Calculated properties

Within r2SCAN+D4, gallium aluminum antimonide (GaAlSb2) (C222) is found to have a calculated widest gap near the Fermi level of 0.965 eV and a calculated gap between filled and empty levels of 0.965 eV. CuCd2InS4 (Fmm2) was studied in DFT-r2SCAN, where its volume equals 23.3 Å³ per atom. Within mBEEF, a (0001) slab of Cr-Rh compound CrRh3 (P6_3/mmc) (6.3 Å thick film) (remark: doubtful) is found to have a net moment of 0.21 μB per atom. Within SCAN+rVV10, neutral V(Pt) in Zr-Pt-In compound ZrPtIn (F-43m) (24-atom host supercell) is found to have a density of states within about 0.4 eV of the Fermi level of 1.008 states/eV per atom. TaNb2Si6 (C222) was studied in DFT-r2SCAN, where its lattice constant a equals 4.790 Å, its lattice constant b equals 8.295 Å, its lattice constant c equals 6.569 Å, its density equals 6.811 g/cm³, its mean distance to the nearest neighbour equals 2.571 Å and its shortest distance between two atoms equals 2.554 Å. Within HSE12, the Ta-Pd-Zn compound TaPdZn2 (P4/mmm) is found to have a density of states within about 0.2 eV of the Fermi level of 0.260 states/eV per atom and a mean Fermi velocity of 7.479 10⁵ m/s. Within BLYP, the (001) surface of SrPdP (P213) (6.4 Å film) is found to have a density of states within about 0.2 eV of the Fermi level of 0.462 states/eV per atom. Within optB86b-vdW, Bi6TeO12 (R-3) (remark: doubtful: it includes the strain energy of another functional's geometry) is found to have an energy of formation of -1.36 eV per atom. SiGe (P2_1/m) was studied in HISS, where its calculated band gap equals 1.22 eV. Measurements on Si0.5Ge0.5 (alloy, amorphous) find an optical gap of 1.43 eV (film, hydrogenated a-Si,Ge:H, about 50 at.% Ge, magnetron sputtered, Tauc plot). The (010) surface of GaAlAsSb (Cm) (8.0 Å film) was studied in DFT-HSE06, where its calculated band gap equals 0.00 eV. Within r2SCAN+SOC, a (11-20) slab of Pd-Sn compound PdSn (P6_3/mmc) (8.1 Å thick film) (remark: doubtful: it includes the strain energy of another functional's geometry) is found to have a surface energy of 1.10 J/m². Li(Ga) in La-Sc-Ga compound LaScGa2 (P4/mmm) (5% Li doping) was studied in DFT-PBEsol, where its density of states within about 0.4 eV of the Fermi level equals 0.647 states/eV per atom. A two-dimensional (2D) nanosheet of Hf2S3Se (P2_1/m) (N = 3 layers) was studied in HISS, where its calculated band gap equals 1.99 eV. Co(Sn) in pyrite-type tin dioxide (Pa-3) (on 1 of 8 sublattice sites) was studied in TM, where its calculated gap between filled and empty levels equals 0.000 eV. Within DFT-r2SCAN, the (11-20) surface of YScSe2 (P-3m1) (9.5 Å film) is found to have a mean distance to the nearest neighbour of 2.715 Å, a distance between the film's outermost nuclei of 7.933 Å and a shortest distance between two atoms of 2.595 Å. Within DFT (LDA), lutetium rhodium boride (Lu2Rh5B4) (Fmmm) is found to have a density of states within about 0.4 eV of the Fermi level of 0.325 states/eV per atom. Within DFT (LDA), Al(Ge) (site 2 of 2) in La5Ge2Te (Fmmm) (on 1 of 8 sublattice sites) (remark: doubtful: it includes the strain energy of another functional's geometry) is found to have a substitution energy of 1.18 eV. Within HSE12s, PrLiIn5 (P4/mmm) is found to have a density of states within about 0.4 eV of the Fermi level of 0.330 states/eV per atom, a spin polarisation near the Fermi level of -3.64 % and a largest spin moment on one atom of 2.039 μB. Pt(Ir) (site 2 of 2) in Ru-Ir compound RuIr3 (I4/mmm) (on 1 of 24 sublattice sites) was studied in TM (remark: doubtful: it includes the strain energy of another functional's geometry), where its substitution energy equals 0.28 eV. A (010) slab of Ag2HgSnS3Te (Cm) (16.3 Å thick film) was studied in DFT (LDA) (remark: doubtful: it includes the strain energy of another functional's geometry), where its surface energy equals 0.42 J/m². Within DFT-HSE06, P(Se) (site 2 of 3) in Cd8SSe3Te4 (P3m1) (on 1 of 9 sublattice sites) (remark: doubtful: it includes the strain energy of another functional's geometry) is found to have a substitution energy of 2.39 eV. Ca(Li) in lithium niobite (P6_3/mmc) (on 1 of 8 sublattice sites) was studied in DFT-r2SCAN, where its substitution energy equals 1.61 eV. calcium tungsten nitride (Ca3W2N6) (I4/mmm) was studied in DFT-PBEsol (remark: without LO-TO splitting), where its top optical phonon equals 923 cm⁻¹. Within r2SCAN+D3(BJ), the Ti-Al compound Ti4Al (Imma) is found to have a volume of 16.2 Å³ per atom. Ir(W) in alpha-tungsten diphosphide (on 1 of 12 sublattice sites) was studied in DFT-r2SCAN, where its lattice constant a equals 8.467 Å, its lattice constant b equals 3.220 Å, its lattice constant c equals 7.448 Å, its mean distance from the doped site to its 11 nearest neighbours equals 2.750 Å and its change in volume per atom equals 0.378 %. Within DFT-r2SCAN, neutral V(S) (next to 3 Hg and 1 Mg) in magnesium mercury zinc sulfide (MgHg3Zn2S6) (Cm) (36 atoms per supercell, pure elements as reference) is found to have a defect formation energy of 1.68 eV. Within DFT-r2SCAN, neutral Vac(Mg) in Mg-V-Co compound MgVCo2 (P4/mmm) (32-atom host supercell) (remark: doubtful) is found to have a mean outward shift of the defect site's first shell of neighbours of -0.021 Å and a largest shift of a host atom of 0.122 Å. the Ru-Ir-Co compound Ru4Ir4Co (I4/mmm) was studied in DFT-r2SCAN, where its density of states within about 0.2 eV of the Fermi level equals 0.879 states/eV per atom. Within DFT-HSE06, Ni9Ge2As (P4/mmm) is found to have a density of states within about 0.4 eV of the Fermi level of 0.330 states/eV per atom. A (100) slab of yttrium manganese germanide (YMn2Ge2) (I4/mmm) (5.8 Å thick film) was studied in DFT-PBEsol, where its mean distance to the nearest neighbour equals 2.489 Å, its distance between the film's outermost nuclei equals 4.037 Å and its shortest distance between two atoms equals 2.339 Å. Neutral F(i) in alpha-cristobalite beryllium fluoride (P4_12_12) (48-atom simulation cell, Be-rich chemical potentials) was studied in BEEF-vdW (remark: doubtful: it includes the strain energy of another functional's geometry), where its defect formation energy equals 6.30 eV. Neutral V(Mg) (site 2 of 3) in magnesium nickel oxide (Mg5Ni3O8) (R-3m) (32-atom host supercell) was studied in DFT-r2SCAN (remark: doubtful: the moment doesn't fit the electron count, so bands are partly filled on this k-mesh), where its net spin moment of the cell equals 11.88 μB and its largest spin moment on one atom equals 1.598 μB.